DFT results

With PBEsol ΔSCF on r2SCAN+rVV10 geometries, we obtain for an N atom (in C8H24N4Ta; bonded to 2 C and Ta; one of 2 alike) of the adsorbed product of the step Ta(NMe2)5 → Ta(NMe2)4* + NMe2* on bare (111)-oriented iridium surface (coverage 0.98 per nm²) (remark: not checked against measurements; the product may have lower forms; a charge-transfer final state, so the main line may lie higher) a core-level N 1s binding-energy shift (relative to N bonded to 2 C and Ta in gaseous Ta(NMe2)5, a mean over 5 such atoms, after adding the adsorbate-free surface's work function) of 0.69 eV. Calculations on an N atom (in N2, which has no bond to the surface; bonded to N; one of 2 alike) of reacted N2O (split into N2 (with no bond to the surface) and O (on Si)) on dimerized (100) surface of Si0.5Ge0.5 with (2×1) periodicity and one chlorine atom adsorbed on each dimer atom (coverage 0.82 per nm²) with PBEsol ΔSCF on r2SCAN+rVV10 geometries (remark: not checked against measurements; one random arrangement of the alloy; other products may be lower; less sure, as electrons probably drifted into a level that the hole pulls down; a charge-transfer final state, so the main line may lie higher) yield a BE(N 1s) − BE(N 1s, N bonded to N in N2O gas) of -1.67 eV.